BaFe2(SeO3)4 [P2/c, monoclinic] by r2SCAN+U -> bulk modulus 54 GPa
Cu6InO8Cl [Fm-3m, cubic] by r2SCAN meta-GGA -> bulk modulus 165 GPa
La4SbAsS2 [P2/m, monoclinic] by r2SCAN+rVV10 -> bulk modulus 73 GPa
NaBa3RuO6 (sodium barium ruthenium oxide) [R-3c, rhombohedral] by r2SCAN meta-GGA -> bulk modulus 94 GPa
Sr2CuZnO2Se2 [P3m1, trigonal] by r2SCAN meta-GGA -> bulk modulus 62 GPa
Ca2Au4InAl3 [P-4m2] by r2SCAN meta-GGA -> bulk modulus 85 GPa
Cu8As [I4/mmm] by r2SCAN meta-GGA -> bulk modulus 150 GPa
SrAl2Te4 (strontium aluminum telluride) [Cccm, orthorhombic] by r2SCAN+rVV10 -> bulk modulus 28 GPa
Hf4GaGe [I422] by r2SCAN meta-GGA -> bulk modulus 134 GPa
C14H12Cl6Si2 [P-1, triclinic] by r2SCAN+rVV10 -> bulk modulus 10 GPa
Y2CoRhAl [Imm2] by r2SCAN meta-GGA -> bulk modulus 93 GPa
intermetallic InGa3Sn [P-1, triclinic] by r2SCAN meta-GGA -> bulk modulus 41 GPa
La3In5S12 [Ia-3d] by r2SCAN+rVV10 -> bulk modulus 71 GPa
CmPt2 [Fd-3m] by r2SCAN meta-GGA -> bulk modulus 172 GPa
Zr3NiIrAuAl3 [P-6, hexagonal] by r2SCAN meta-GGA -> bulk modulus 154 GPa
Pd5BiSe2 (palladium bismuth selenide) [I4/mmm, tetragonal] by r2SCAN+rVV10 -> bulk modulus 49 GPa
intermetallic Zr6FePt2 [Amm2, orthorhombic] by r2SCAN meta-GGA -> bulk modulus 134 GPa
C9H7N7 [Pc, monoclinic] by r2SCAN+rVV10 -> bulk modulus 19 GPa
Mg3RuO6 (magnesium ruthenium oxide) [R-3, rhombohedral] by r2SCAN meta-GGA -> bulk modulus 143 GPa
intermetallic LaIr2Sn2 [P21/m, monoclinic] by r2SCAN meta-GGA -> bulk modulus 126 GPa
intermetallic Ta2MoMn [Pmma, orthorhombic] by r2SCAN meta-GGA -> bulk modulus 244 GPa
Y5ScMg4 [P4/mmm] by r2SCAN meta-GGA -> bulk modulus 44 GPa
MgZrNi2 [Fm-3m] by r2SCAN meta-GGA -> bulk modulus 128 GPa
Ru4Al3Si [R-3m] by r2SCAN meta-GGA -> bulk modulus 238 GPa
intermetallic Ca6MgAl [I4/mmm, tetragonal] by r2SCAN meta-GGA -> bulk modulus 23 GPa
Ti8AlC4 (titanium aluminum carbide) [I4/m, tetragonal] by r2SCAN meta-GGA -> bulk modulus 154 GPa
Ba2Pt3AuSi4 (barium platinum gold silicide) [P-4m2, tetragonal] by r2SCAN meta-GGA -> bulk modulus 97 GPa
intermetallic Y3Mg2Ga [P-3m1, trigonal] by r2SCAN meta-GGA -> bulk modulus 52 GPa
Sr6Cu3N5 (strontium copper nitride) [P42mc, tetragonal] by r2SCAN meta-GGA -> bulk modulus 67 GPa
La4C2Cl5 [Immm] by r2SCAN+rVV10 -> bulk modulus 46 GPa
C10H8Cl2N2S2Sn [C2/c] by r2SCAN+rVV10 -> bulk modulus 11 GPa
intermetallic Ba2Sr6IrPt [Fm-3m, cubic] by r2SCAN meta-GGA -> bulk modulus 23 GPa